Within strained cells' levels (r2SCAN, without spin-orbit coupling), BaMg2Bi2 (Pnma) (temperature: 600, bands: hse06, carriers: electrons, doping: 19) is found to have a CBM deformation potential E_def of 2.7 eV.

Ag2ZnGeTe4 (Pc) was studied in strained cells' levels (r2SCAN, without spin-orbit coupling), where its CBM deformation potential E_def equals 5.2 eV.

Within strained cells' levels (r2SCAN, without spin-orbit coupling), cubic SrPo (#225) (temperature: 300, bands: hse06, carriers: electrons, doping: 19) is found to have a CBM deformation potential E_def of 3.2 eV.

tetragonal Ba2SiAs4 (#122) (temperature: 300, bands: hse06, carriers: electrons, doping: 19) was studied in strained cells' levels (r2SCAN, without spin-orbit coupling), where its CBM deformation potential E_def equals 1.5 eV.

Within strained cells' levels (r2SCAN, without spin-orbit coupling), monoclinic Mo3Te2Se4 (#15) (temperature: 900, bands: hse06, carriers: electrons, doping: 19) is found to have a CBM deformation potential E_def of 1.8 eV.

monoclinic InRbAs4 (#5) (temperature: 600, bands: hse06, carriers: electrons, doping: 19) was studied in strained cells' levels (r2SCAN, without spin-orbit coupling), where its CBM deformation potential E_def equals 2.0 eV.

CdZnSb4 (P212121) was studied in strained cells' levels (r2SCAN, without spin-orbit coupling), where its CBM deformation potential E_def equals 1.4 eV.

BaSe2 (C2221) (temperature: 600, bands: hse06, carriers: electrons, doping: 19) was studied in strained cells' levels (r2SCAN, without spin-orbit coupling), where its CBM deformation potential E_def equals 1.5 eV.